DFT results

the gas-phase ligand-exchange reaction AlH(CH3)2 + BCl3 → AlH(CH3)Cl + BCl2CH3 was studied in ωB97X-D3(BJ), where its molar activation entropy from infinitely separated reactants along the singlet reaction path at 1 bar and 298 K equals -176.8 J/(mol K) and its ΔZPVE from the separated reactants to the singlet TS equals 6.2 kJ/mol. Within ωB97X-D3(BJ), the gas-phase reaction HfCpCl3 + Si(CH3)(OSiH3)3 → Hf(CH3)Cl3 + Si(OSiH3)3(cyclo[CHCHCHCHCH]) (second reactant: a molecular model of a methyl; surface modeled: a low-k organosilicate) (remark: another of the model's groups binds in the highest saddle, which may lie too low) is found to have a molar activation entropy from infinitely separated reactants along the singlet reaction path at 1 bar and 298 K of -242.0 J/(mol K) and a ΔZPVE from the separated reactants to the singlet TS of 3.0 kJ/mol. the gas-phase reaction HfCp2Cl2 + B(OH)(OSiH3)2 → Hf(OB(OSiH3)2)Cp2Cl + HCl (second reactant: a molecular model of boron's hydroxyl; surface modeled: silica) was studied in ωB97X-D3(BJ), where its molar activation entropy from infinitely separated reactants along the singlet reaction path at 1 bar and 298 K equals -210.2 J/(mol K) and its ΔZPVE from the separated reactants to the singlet TS equals -7.4 kJ/mol. Within ωB97X-D3(BJ), the gas-phase reaction HfCl4 + Si(NH2)3 → HfCl3 + SiCl(NH2)3 (second reactant: a molecular model of a K centre, which is a threefold Si with an unpaired electron; surface modeled: silicon nitride) (remark: another of the model's groups binds in the highest saddle, which may lie too low) is found to have an activation entropy at 298 K and 1 bar relative to the separated reactants on the doublet surface of -191.7 J/(mol K) and a zero-point energy correction to the activation enthalpy from separated reactants (doublet pathway) of 10.6 kJ/mol. Within ωB97X-D3(BJ), the gas-phase abstraction PtCl2(CO)2 + H → PtCl(CO)2 + HCl is found to have an activation entropy at 298 K and 1 bar relative to the separated reactants on the doublet surface of -83.3 J/(mol K) and a zero-point energy correction to the activation enthalpy from separated reactants (doublet pathway) of 11.1 kJ/mol. Within ωB97X-D3(BJ), the gas-phase ligand-exchange reaction Ni(CH2CHCH2)2 + Zn(C2H5)2 → Ni(CH2CHCH2)(C2H5) + Zn(CH2CHCH2)(C2H5) is found to have a molar activation entropy from infinitely separated reactants along the singlet reaction path at 1 bar and 298 K of -192.0 J/(mol K) and a ΔZPVE from the separated reactants to the singlet TS of 2.9 kJ/mol. the gas-phase reaction Hf(CH3O)(MeCp)2(CH3) + Si(NH2)4 → Hf(CH3O)(MeCp)2(NH2) + Si(CH3)(NH2)3 (second reactant: a molecular model of an amino group; surface modeled: silicon nitride) was studied in ωB97X-D3(BJ) (remark: another of the model's groups binds in the highest saddle, which may lie too low), where its molar activation entropy from infinitely separated reactants along the singlet reaction path at 1 bar and 298 K equals -215.0 J/(mol K) and its ΔZPVE from the separated reactants to the singlet TS equals 13.9 kJ/mol. Within ωB97X-D3(BJ), the gas-phase reaction Ti(N(CH3)2)4 + SiH(NH2)3 → TiH(N(CH3)2)3 + Si(NH2)3(N(CH3)2) (second reactant: a molecular model of a hydride on nitride; surface modeled: silicon nitride) is found to have a molar activation entropy from infinitely separated reactants along the singlet reaction path at 1 bar and 298 K of -208.4 J/(mol K) and a ΔZPVE from the separated reactants to the singlet TS of 9.7 kJ/mol. the gas-phase protolysis Ti(N(CH3)2)4 + NH3 → Ti(N(CH3)2)3(NH2) + HN(CH3)2 was studied in ωB97X-D3(BJ), where its molar activation entropy from infinitely separated reactants along the singlet reaction path at 1 bar and 298 K equals -171.2 J/(mol K) and its ΔZPVE from the separated reactants to the singlet TS equals 0.8 kJ/mol. Within ωB97X-D3(BJ), the abstraction reaction GeCl2 + H → GeCl + HCl in the gas phase is found to have an activation entropy at 298 K and 1 bar relative to the separated reactants on the doublet surface of -89.3 J/(mol K) and a zero-point energy correction to the activation enthalpy from separated reactants (doublet pathway) of 9.7 kJ/mol. the silyl-transfer reaction AlF3 + Si2H6 → Al(SiH3)F2 + SiH3F in the gas phase was studied in ωB97X-D3(BJ), where its molar activation entropy from infinitely separated reactants along the singlet reaction path at 1 bar and 298 K equals -153.4 J/(mol K) and its ΔZPVE from the separated reactants to the singlet TS equals 7.4 kJ/mol. Within ωB97X-D3(BJ), the gas-phase reaction Mo(CO)5 + Si(NH2)(OSiH3)3 → MoH(NHSi(OSiH3)3)(CO)5 (second reactant: a molecular model of an amino group on oxide; surface modeled: silicon oxynitride) is found to have a molar activation entropy from infinitely separated reactants along the singlet reaction path at 1 bar and 298 K of -192.7 J/(mol K) and a ΔZPVE from the separated reactants to the singlet TS of -10.0 kJ/mol.